Within PBEsol, Al incorporated on the Cr sublattice (Al$_{Cr}$) in NbWCrN$_{3}$ (space group #8) (sublattice concentration 1/4) is found to have a lattice constant a of 4.995 Å, a lattice constant b of 2.900 Å, a lattice constant c of 8.244 Å, a mean distance from the doped site to its 5 nearest neighbours of 2.037 Å and a change in volume per atom of -2.143 %. Within r2SCAN, Si incorporated on the In sublattice (Si$_{In}$) in InGa$_{3}$P$_{3}$Sb (space group #6) (sublattice concentration 1/4) is found to have a lattice constant a of 7.006 Å, a lattice constant b of 4.047 Å, a lattice constant c of 6.990 Å, a mean distance from the doped site to its 4 nearest neighbours of 2.364 Å and a change in volume per atom of -1.370 %. Within PBEsol, FeCo$_{4}$Ge (space group #12) is found to have a lattice constant a of 7.834 Å, a lattice constant b of 3.473 Å, a lattice constant c of 5.034 Å, a density of 9.275 g/cm³, a mean distance to the nearest neighbour of 2.451 Å and a β of the conventional cell of 107.8 °. rock-salt ZrN (space group Fm-3m) was studied in r2SCAN, where its lattice constant a equals 4.586 Å, its density equals 7.247 g/cm³, its mean distance to the nearest neighbour equals 2.293 Å and its mean distance from N to its 6 nearest neighbours equals 2.293 Å. In experiments on it, a = 4.574 Å (cubic) and the density is 7.3 g/cm³ (rocksalt, X-ray density).